Simulation summary

Ru2NiBa3O9 (10-10) surface [P6_3/mmc], terminated by half a layer of Ba2Ni2, with O beneath, from the bulk band edges / HSE06 / ionization energy 5.03 eV
SrNb4O11 [P6322], O vacancy, site 12i at 0.06 0.44 0.65 / DD-RSH-CAM (remark: further charges may be stable) / transition level above valence band (+2/+1) 4.39 eV / transition level below conduction band (+2/+1) 0.71 eV
Ag2IrSc3 (0 0 1) surface [Cmmm], terminated by 3 Sc, with Ir2Ag beneath / r²SCAN / work function 3.30 eV
W8Sn5O22 [P6_3/m], oxygen vacancy, Wyckoff site 2a, (x, y, z) = (0, 0, 0.25), atomic chemical potentials minimizing the defect formation energy / r2SCAN with HSE06 band edges / formation energy with Fermi level in mid gap 0.97 eV
ZnLaSbO [P4/nmm], neutral antimony vacancy, Sb-rich / r²SCAN / unrelaxed formation energy 2.01 eV
Y0.5La0.5ScO3 [Pnma], substitutionally disordered alloy / r²SCAN / volume 12.8 Å³/atom
HgMg3S4 (1 0 0) surface [P-43m], terminated by Hg (out of MgHg), with 2 S beneath, from the bulk band edges / HSE06 / ionization energy 6.87 eV
Sr3As4 [Fdd2] / r2SCAN+rVV10 / energy above hull 0.0 meV/atom / cohesive energy 3.75 eV/atom / density 4.72 g/cm³